DFT results

We ran optB88-vdW//r²SCAN+rVV10 on (cyclopentadienyl)trimethoxohafnium adsorbed on a full inhibitor layer of aniline (bound by aniline → C6H6N* + ½ H2; 1.9 per nm²), less one molecule per cell, on Ru(0001) (clean surface) (lateral cell area: 1.57 nm²) (remark: not checked against measurements) and found that its molecular E_ads, negative for exothermic adsorption is -1.54 eV.
When bis(cyclopentadienyl)dihydridomolybdenum adsorbed on a full inhibitor layer of acetylacetone (enol) (bound by Hacac → C5H7O2* + ½ H2; 3.3 per nm²) on Mo(110) (clean surface) (lateral cell area: 1.54 nm²) is calculated with r²SCAN+rVV10 (remark: not checked against measurements), the molecular E_ads, negative for exothermic adsorption is -0.61 eV.
We ran optB88-vdW//r²SCAN+rVV10 on (1,3-cyclohexadiene)(p-cymene)ruthenium adsorbed on a full inhibitor layer of acetic acid (bound by AcOH + NH2* → C2H3O2* + NH3; 4.3 per nm²) on a-Si3N4 surface bearing 4.3 NH2 groups and 4.3 NH groups per nm² (lateral cell area: 1.16 nm²) (remark: not checked against measurements; one patch of a glass that a learned potential made; the slab has a lower form) and found that its molecular E_ads, negative for exothermic adsorption is -1.23 eV.
When (1-ethyl-1,4-cyclohexadiene)(ethylbenzene)ruthenium adsorbed on a full inhibitor layer of butylphosphonic acid (bound by BuPO3H2 → PC4H10O3* + ½ H2; 5.6 per nm²) on bare TiN(100) (1.78 nm² cell) is calculated with rev-vdW-DF2//r²SCAN+rVV10 (remark: not checked against measurements; its electronic state is in doubt), the molecular E_ads, negative for exothermic adsorption is -0.45 eV.
We ran r²SCAN+rVV10 on Mo(CO)6 adsorbed on a full inhibitor layer of CF3COOH (bound by CF3COOH + OH* → C2O2F3* + H2O; 3.6 per nm²), less one molecule per cell, on amorphous Al2O3 surface with an OH density of 7.2 nm⁻² (lateral cell area: 1.11 nm²) (remark: not checked against measurements; one patch of a glass that a learned potential made; the slab has a lower form) and found that its molecular E_ads, negative for exothermic adsorption is -1.06 eV.
When tricarbonyl(1,3-cyclohexadiene)ruthenium adsorbed on a full inhibitor layer of acetic acid (bound by AcOH + OH* → C2H3O2* + H2O; 0.7 per nm²) on amorphous SiO2 with a methylated surface, used as a model of SiOCH, having 2.8 Si-CH3 and 1.4 OH per square nanometer (lateral cell area: 1.45 nm²) is calculated with HSE06-D3(BJ)//r²SCAN+rVV10 (remark: not checked against measurements; one patch of a glass that a learned potential made; the slab may have a lower form), the molecular E_ads, negative for exothermic adsorption is -0.66 eV.
When 2,2,6,6-tetramethyl-3,5-heptanedione (enol) adsorbed on Cu(111) (clean surface) (lateral cell area: 1.48 nm²) is calculated with optB88-vdW//r²SCAN+rVV10 (remark: not checked against measurements), the molecular E_ads, negative for exothermic adsorption is -0.93 eV.
We ran rev-vdW-DF2//r²SCAN+rVV10 on MoOCl4 adsorbed on a full inhibitor layer of butanethiol (bound by BuSH → C4H9* + S* + ½ H2; 2.7 per nm²), less one molecule per cell, on W(110) (clean surface) (lateral cell area: 1.48 nm²) (remark: not checked against measurements) and found that its molecular E_ads, negative for exothermic adsorption is -4.61 eV.